Simulation summary

amorphous SiO2 with 4.1 OH per nm², H2 adsorbed on a full inhibitor layer of methanesulfonic acid (bound by MeSO3H + OH* → CH3SO3* + H2O; 3.4 per nm²), 1.45 nm² cell | transition-state theory on r2SCAN+rVV10 (remark: this method missed its lab check on layers' densities and losses; one patch of a glass that a learned potential made; the slab has a lower form) | Arrhenius desorption activation energy of the intact molecule at 250 °C: 0.00 eV | log10 of the frequency factor for molecular desorption in s⁻¹ at 250 °C: 12.8 | lg(k_des/s⁻¹), molecular desorption, T = 150 °C: 12.7 | lg(k_des/s⁻¹), molecular desorption, T = 250 °C: 12.8 | lg(k_des/s⁻¹), molecular desorption, T = 350 °C: 12.8 | lg(k_des/s⁻¹), molecular desorption, T = 450 °C: 12.7
a-Al2O3/a-InGaZnO4 interface with a nearby oxygen vacancy, 1.2 Å into the amorphous Al2O3 from interface 1, at a site bonded to 2 Al + 1 Ga | HSE06 (remark: one site in one model) | net spin polarization N↑ − N↓ in charge state +1: 1 μ_B | shortest Al-Ga distance across the vacancy in charge state +1: 2.98 angstrom | largest Hirshfeld-projected spin on any one atom, an Ga atom, charge state +1: 0.43 μ_B
Mg interstitial in amorphous SiBCN with an H content of 8%, charge +2, mean over cells' lowest sites | r2SCAN (remark: this method missed its lab check; the glass is a bond-switching model; the guest binds to a flaw of the glass in some cells) | nearest-neighbor distance of Mg: 2.07 angstrom
Ru(0001) with a quarter monolayer of atomic oxygen adsorbed at hcp hollows in a (2×2) arrangement, C atom (bonded to 2 H, C and S) of intact adsorbed EtSH, coverage 0.99 per nm² | PBEsol ΔSCF on r2SCAN+rVV10 geometries (remark: its lab check passed, but had no case like this) | C 1s core-level binding energy (CLBE, Fermi-level reference, aligned to one measured peak): 284.88 eV
gas-phase electron-impact dissociative ionization e + Al(SiH3)3 → Al(SiH3)2⁺ + SiH3 + 2e | ωB97M-V//ωB97X-D3(BJ) (remark: not checked against measurements) | thermodynamic threshold energy at 0 K: 9.13 eV
adsorbed N(CH3)3 on Rh(111) | rev-vdW-DF2 (remark: this method missed its lab check on binding energies) | adsorption free energy in the harmonic approximation at 200 °C and 10 Pa: -0.04 eV | adsorption free energy in the harmonic approximation at 300 °C and 10 Pa: 0.22 eV | adsorption free energy in the harmonic approximation at 400 °C and 10 Pa: 0.47 eV
gaseous AlMe3(AsH3)⁺, doublet, cation of: (arsine)trimethylaluminium | ωB97X-D3(BJ) | shortest center-to-ligand Al-C distance: 1.930 angstrom | longest Al–C distance from the central atom to a ligand: 2.339 angstrom | Al–As separation: 2.569 angstrom | smallest angle subtended at aluminum by its arsenic and carbon neighbours: 97 deg | max. bond angle As-Al-C: 106 deg | smallest ∠(C–Al–C): 100 deg
Cu2O(100) with 5.6×10¹⁴ cm⁻² bridging OH (copper native oxide model), (2,4-dimethylpentadienyl)(ethylcyclopentadienyl)ruthenium adsorbed, 1.43 nm² cell | transition-state theory on HSE06-D3(BJ)//r2SCAN+rVV10 (remark: not checked against measurements; crowded by its periodic images) | Arrhenius desorption activation energy of the intact molecule at 250 °C: 1.15 eV | lg(k_des/s⁻¹), molecular desorption, T = 150 °C: 4.1 | lg(k_des/s⁻¹), molecular desorption, T = 250 °C: 6.7 | lg(k_des/s⁻¹), molecular desorption, T = 350 °C: 8.5 | lg(k_des/s⁻¹), molecular desorption, T = 450 °C: 9.7
amorphous phase of In-Ga-Zn-O with 4:1:1 cation stoichiometry, Ga atom (bonded to 5 O; 3.21 Å from the defect) at an O vacancy holding one H (charge +1; as H on metal; the missing O was bonded to 2 In and 2 Ga; nearest metals Ga at 1.8 Å, Ga at 2.0 Å, In at 2.3 Å, In at 2.4 Å and Ga at 3.4 Å) | LAK on r2SCAN geometries (remark: such values missed their lab check; a learned potential made the glass) | NQCC C_Q for Ga-71: 26.0 MHz
c-Si, substitutional sulfur dopant (S_Si), net spin 1 μB at charge +1 and 0 μB at charge 0 | HSE06 (remark: such values missed their lab check) | photoluminescence linewidth at 0 K for recombination of a conduction-band electron with the defect in charge state +1: 0.06 eV | FWHM at 0 K of the luminescence from hole capture by a centre of charge 0: 0.06 eV
aqueous conversion of [Sc(H2O)7]³⁺ (capped trigonal prismatic, singlet) to [Sc(H2O)8]³⁺ (square antiprismatic, singlet), balanced by liquid water | ωB97M-V/SMD//B3LYP-D4 with 12 explicit outer waters and a learned potential's vibrations (remark: not checked against measurements; unsure by about 10 kJ/mol) | ΔG°(25 °C): 9.0 kJ/mol
a-Al2O3/a-In3GaZn2O8 interface with a nearby oxygen vacancy, 1.4 Å into the amorphous Al2O3 from interface 2, total charge 0, reaction: the O vacancy + H2 → 2 H on its cations | r2SCAN+rVV10 + transition-state theory with a kT/h prefactor (remark: one path at one site in one model; the reactants have a lower arrangement; not checked against measurements) | order of magnitude, log10(k/s⁻¹), of the forward rate with zero-point vibrational energy correction at 125 °C: 5.4 | order of magnitude, log10(k/s⁻¹), of the forward rate with zero-point vibrational energy correction at 400 °C: 8.7
Pd2Ga (Pnma, No. 62), r2SCAN structure, axes b < a < c | r2SCAN+SOC + Boltzmann transport with a constant mean free path (remark: the same calculation in r2SCAN missed its lab check) | initial slope dρ_H/dB of the ordinary Hall resistivity for B ∥ a at 295 K (negative if electron-like): 0.782 ×10⁻¹⁰ m³/C | ordinary low-field Hall coefficient RH for B ∥ b at 295 K (negative for electrons): 0.111 ×10⁻¹⁰ m³/C | low-field ordinary Hall coefficient RH at 295 K for B ∥ c: 1.46 ×10⁻¹⁰ m³/C | orientation-averaged normal Hall coefficient at 295 K (low field, negative for n-type conduction): 0.785 ×10⁻¹⁰ m³/C
LaNiSn2 (Cmcm, No. 63), r2SCAN structure, axes a < c < b | r2SCAN+SOC | areal ballistic conductance for transport normal to the (111) plane: 0.434 ×10¹⁵ S/m²
monoclinic P21/c ZrO2 doped with 37.5% Sn on the cation sites, stress-free, one quasi-random Zr20Sn12O64 cell | r2SCAN (remark: not checked against measurements; the monoclinic phase is strongly distorted) | one third of the trace of the optical dielectric tensor: 4.61
O vacancy in a stack of amorphous SiO2 sandwiched between Mo(110) electrodes, with an excess of 1.8 O per nm², 6.1 Å from the electrode's outer plane at interface 2, in the amorphous SiO2, at a site bonded to 2 Si, 8.9×10¹³ per cm² | LAK (remark: one site in one model; unstable Bader basins) | change in the electrode's Bader electron count caused by the defect: -0.04